DFT results

crystal & system & method & remark & result \\
\hline
CH3CHOH adsorbed on Ir(111) precovered with 2.5 Me-amd per nm² & 1.61 nm² cell, Me-amd: N,N'-dimethylacetamidinate & optB88-vdW//rev-vdW-DF2 & the same calculation in rev-vdW-DF2 missed its lab check on clean surfaces & formation energy (against CH4(g), H2O(g) and H2(g)) 1.23 eV \\
atomic Si adsorbed on Si-terminated NbSi2(10-12) precovered with 3.9 N per nm² & surface cell area 1.53 nm² & r²SCAN+rVV10//rev-vdW-DF2 & the same calculation in rev-vdW-DF2 missed its lab check on clean surfaces; the surface itself rearranges; the layer rearranges into a lower form than its reference; the search may have missed a lower arrangement of the layer & formation energy (against SiH4(g) and H2(g)) 0.15 eV; change in adsorption energy from the clean surface (positive if weaker) 0.38 eV \\
ZrHBr3/D0_23-ZrAl3(110) (Al-terminated) & - & RPBE//rev-vdW-DF2 & the same calculation in rev-vdW-DF2 missed its lab check & formation energy (against Zr(s), HBr(g) and H2(g)) -5.53 eV \\
N on O's site near the interface of SiO2 on Si(001) & 5.5 Å into the amorphous SiO2 from interface 2, at a site bonded to 2 Si, Fermi level at the VBM of Si, against N2 molecules and O2 molecules & HISS & one site in one model; not checked against measurements & formation energy (charge 0) 5.49 eV; formation energy (charge -1) 5.86 eV \\
atomic O adsorbed on Ru(10-15) precovered with 0.6 cymene per nm² & 1.69 nm² cell, cymene: p-cymene & r²SCAN+rVV10//rev-vdW-DF2 & the same calculation in rev-vdW-DF2 missed its lab check on clean surfaces; the search may have missed a lower arrangement of the layer & formation energy (against H2O(g) and H2(g)) -0.81 eV \\
carbon on the silicon site near the interface of SiO$_2$ with the polar faces of 4H-SiC (model 3) & 6.4 Å into the 4H-SiC from interface 2, the C face, (000-1), of 4H-SiC against SiO2, at a site bonded to 4 C, Fermi level at the VBM of 4H-SiC, against graphite and Si & hybrid DFT (HSE06) & one site in one model; not checked against measurements & formation energy (charge 0) 3.97 eV \\
H interstitial near the SiO$_2$/GaN(1$\bar{1}$00) interface & 1.3 Å into the GaN from interface 2, bonded to 1 N at charge +1, bonded to 3 Ga at charge -1, Fermi level at the VBM of GaN, against H2 molecules & hybrid DFT (HSE06) & one site in one model; the H stays a proton, with its electrons on the stack's own atoms; not checked against measurements & formation energy (charge 0) 2.02 eV \\
O vacancy near the interfaces of HfO$_2$ over SiO$_2$ on Si(001) & 1.8 Å into the amorphous HfO2 from interface 3, the second interface of SiO2 with HfO2, at a site bonded to 3 Hf, Fermi level at the VBM of Si, against O2 molecules & hybrid DFT (HSE06) & one site in one model; not checked against measurements & formation energy (charge +1) 5.44 eV; formation energy (charge 0) 6.66 eV \\
AlH(N(CH$_3$)$_3$) on Ni$_2$Al$_3$(10$\bar{1}$1), Al termination & - & rev-vdW-DF2 & this method missed its lab check & formation energy (against Al(s), CH4(g), NH3(g) and H2(g)) 1.38 eV \\
CH$_3$C(CH$_2$)N on the Si-terminated (111) surface of CoSi$_2$ precovered with 2.7 Co/nm² & surface cell area 1.12 nm² & rev-vdW-DF2 & this method missed its lab check on clean surfaces & formation energy (against CH4(g), NH3(g) and H2(g)) 2.33 eV; change in adsorption energy from the clean surface (positive if weaker) 0.17 eV \\
In on Al's site near the interface of amorphous Al2O3 on amorphous InGa3Zn2O8 & 1.3 Å into the amorphous Al2O3 from interface 2, at a site bonded to 4 O, Fermi level at the VBM of amorphous InGa3Zn2O8, against tetragonal In and fcc Al & HISS & one site in one model; a hybrid's energy for a metal is a doubtful reference; not checked against measurements & formation energy (charge 0) 4.86 eV \\
near-interface In vacancy at Al$_2$O$_3$ on In-terminated InP(001) & 6.5 Å into the InP from interface 1, the upper cation-terminated (001) face of InP against Al2O3, at a site bonded to 4 P, Fermi level at the VBM of InP, against tetragonal In & DFT (r2SCAN) & one site in one model; the defect moves or rebonds away from this site; not converged with the cell's size; not checked against measurements & formation energy (charge +1) 2.61 eV \\
Al(CH$_3$)$_2$ adsorbed on (110)-oriented, Al/Ni-terminated NiAl after prior adsorption of 3.2 CH$_2$CHCH$_2$ per nm² & surface cell area 0.94 nm² & optB88-vdW//rev-vdW-DF2 & the same calculation in rev-vdW-DF2 missed its lab check on clean surfaces & formation energy (against Al(s), CH4(g) and H2(g)) 0.23 eV; change in adsorption energy from the clean surface (positive if weaker) 0.16 eV \\
H adatom on Mo(321) already carrying 16.2 B atoms/nm² & surface cell area 1.11 nm² & RPBE//rev-vdW-DF2 & the same calculation in rev-vdW-DF2 missed its lab check on clean surfaces; the search may have missed a lower arrangement of the layer & formation energy (against H2(g)) -0.48 eV; change in adsorption energy from the clean surface (positive if weaker) 0.21 eV \\
Zn on Hf's site near the interface of amorphous HfO2 on amorphous In3GaZn2O8 & 2.0 Å into the amorphous HfO2 from interface 1, at a site bonded to 8 O, Fermi level at the VBM of amorphous In3GaZn2O8, against hcp Zn and hcp Hf & DFT (r2SCAN) & one site in one model; not checked against measurements & formation energy (charge +1) 8.97 eV \\
In on P's site near the interface of pseudomorphic In0.5Ga0.5As on InP(001) & 8.1 Å into the InP from interface 1, at a site bonded to 4 In, Fermi level at the VBM of In0.5Ga0.5As, against tetragonal In and black P & DFT (r2SCAN) & one site in one model; not checked against measurements & formation energy (charge +1) 2.86 eV; formation energy (charge 0) 2.82 eV; formation energy (charge -1) 3.09 eV; formation energy (charge -2) 3.78 eV \\
SiH$_2$CH$_3$ on the Si-terminated (110) surface of Mo$_3$Si precovered with 5.9 I/nm² & surface cell area 1.35 nm² & rev-vdW-DF2 & this method missed its lab check on clean surfaces & formation energy (against CH4(g), SiH4(g) and H2(g)) 0.28 eV; change in adsorption energy from the clean surface (positive if weaker) 1.36 eV \\
Cl-for-O substitution in amorphous In-Zn oxide with 1 In to every 5 Zn & site average, E$_F$ at the conduction-band edge, referenced to ½Cl$_2$ and ½O$_2$ & DD-PBE0 & a learned potential made the glass; not checked against measurements; some sites trap no further electrons & formation energy (charge +1) 1.39 eV \\
atomic H adsorbed on Ni/Si-terminated NiSi(111) precovered with 1.9 (EtCp) per nm² & 1.54 nm² cell & optB88-vdW//rev-vdW-DF2 & the same calculation in rev-vdW-DF2 missed its lab check on clean surfaces & formation energy (against H2(g)) -0.62 eV \\
atomic H adsorbed on Al-terminated γ-TiAl(110) precovered with 7.3 I per nm² & surface cell area 1.37 nm² & RPBE//rev-vdW-DF2 & the same calculation in rev-vdW-DF2 missed its lab check on clean surfaces; the surface itself rearranges; the layer rearranges into a lower form than its reference; an adsorbed state may be short-lived; the search may have missed a lower arrangement of the layer; may include a further rebuilding of the surface & formation energy (against H2(g)) -0.72 eV; change in adsorption energy from the clean surface (positive if weaker) -0.32 eV \\
H interstitial near the interface between Al$_2$O$_3$ and In-terminated InAs(001) & 0.9 Å into the amorphous Al2O3 from interface 2, the lower cation-terminated (001) face of InAs against Al2O3, bonded to 1 O at charge +1, bonded to 1 Al at charge -1, Fermi level at the VBM of InAs, against H2 molecules & hybrid DFT (HSE06) & one site in one model; includes a wider rearrangement of the stack; not converged with the cell's size; not checked against measurements & formation energy (charge +1) -1.49 eV \\
N_O point defect close to the interface of amorphous HfO$_2$ on amorphous InGa$_3$Zn$_2$O$_8$ & 0.1 Å into the amorphous InGa3Zn2O8 from interface 1, at a site bonded to 2 Hf + 1 In, Fermi level at the VBM of amorphous InGa3Zn2O8, against N2 molecules and O2 molecules & DFT (r2SCAN) & one site in one model; includes a wider rearrangement of the stack; not converged with the cell's size; not checked against measurements & formation energy (charge +5) -4.08 eV; formation energy (charge +4) -3.01 eV; formation energy (charge +3) -1.76 eV; formation energy (charge +2) 0.26 eV; formation energy (charge -1) 6.40 eV \\
SiH$_3$ adsorbed on (100)-oriented, Co/Si-terminated CoSi after prior adsorption of 4.3 PF$_3$ per nm² & surface cell area 1.17 nm² & optB88-vdW//rev-vdW-DF2 & the same calculation in rev-vdW-DF2 missed its lab check on clean surfaces & formation energy (against SiH4(g) and H2(g)) -0.75 eV; change in adsorption energy from the clean surface (positive if weaker) 0.27 eV \\
(N$_2$)_i in amorphous In–Ga–Zn–O (In:Ga:Zn = 2:1:2) & void-adjacent site where it sits as molecular N$_2$ in charge state 0, neither N bonded to a metal, E$_F$ at the CBM, relative to N$_2$ gas & DD-PBE0 & a learned potential made the glass; not checked against measurements; without dispersion; one site in one model; includes a lasting rearrangement of the glass & formation energy (charge 0) 1.43 eV \\
C$_2$H$_5$ on the Al/Cu-terminated η2-CuAl(001) surface, with a the longest and b the shortest cell axis & - & RPBE//rev-vdW-DF2 & the same calculation in rev-vdW-DF2 missed its lab check & formation energy (against CH4(g) and H2(g)) 1.21 eV \\
In_Hf point defect close to the interface of amorphous HfO$_2$ on amorphous InGaZn$_4$O$_7$ & d = 2.6 Å from interface 1 (a-HfO$_2$ side), 7-coordinated by O, E$_F$ = E$_V$ of a-InGaZn$_4$O$_7$, reservoirs tetragonal In and hcp Hf & DFT (r2SCAN) & one site in one model; includes a wider rearrangement of the stack; not checked against measurements & formation energy (charge -1) 8.05 eV \\
CH$_3$C(CH)N adsorbed on Al/Cu-terminated θ-CuAl$_2$ (101) slab & - & r²SCAN+rVV10//rev-vdW-DF2 & the same calculation in rev-vdW-DF2 missed its lab check; the surface itself rearranges & formation energy (against CH4(g), NH3(g) and H2(g)) 2.95 eV \\
interstitial oxygen in amorphous indium gallium zinc oxide (In:Ga:Zn = 4:1:1) & at a site where it rests at charge 0 as a peroxide ion, with O bonded to Ga at 2.00 Å, In at 2.26 Å, Zn at 2.30 Å, and O bonded to Zn at 1.99 Å, Ga at 2.03 Å, In at 2.28 Å, Fermi level at the conduction band minimum, against ½O2 & HSE06 (relaxed in HSE06) & a learned potential made the glass; not checked against measurements, and a related check on crystals missed; one site in one model; includes a lasting rearrangement of the glass & formation energy (charge -1) 0.04 eV; formation energy (charge -2) -0.95 eV \\
an O vacancy near the interface of HfO2 on GaN(0001) & 3.5 Å into the amorphous HfO2 from interface 2, the N face, (000-1), of GaN against HfO2, at a site bonded to 4 Hf, Fermi level at the VBM of GaN, against O2 molecules & DFT (r2SCAN) & one site in one model; not checked against measurements & formation energy (charge +1) 3.82 eV; formation energy (charge 0) 6.52 eV \\
interstitial hydrogen in amorphous indium magnesium zinc oxide (In:Mg:Zn = 3:1:2) & 3 sites averaged, each with 2 In about it, Fermi level at E$_C$, relative to ½H$_2$ & hybrid DFT (HSE06) & a learned potential made the glass; not checked against measurements & formation energy (charge -1, counting only the hydride at -1) 1.30 eV \\
N_O point defect close to the interface of amorphous SiO$_2$ on amorphous InGaZnO$_4$ & 2.5 Å into the amorphous InGaZnO4 from interface 1, at a site bonded to 1 Ga + 1 In + 1 Zn, Fermi level at the VBM of amorphous InGaZnO4, against N2 molecules and O2 molecules & hybrid DFT (HSE06) & one site in one model; a nearby site is lower; a lower state of another sort isn't counted; includes a wider rearrangement of the stack; not converged with the cell's size; not checked against measurements & formation energy (charge +3) -0.45 eV \\
Si-terminated IrSi(011) (axes b < a < c) precovered with 8.9 CH$_3$ per nm² with adsorbed atomic H & surface cell area 1.57 nm² & optB88-vdW//rev-vdW-DF2 & the same calculation in rev-vdW-DF2 missed its lab check on clean surfaces; the layer has a lower arrangement that the search missed & formation energy (against H2(g)) -0.55 eV; change in adsorption energy from the clean surface (positive if weaker) -0.26 eV \\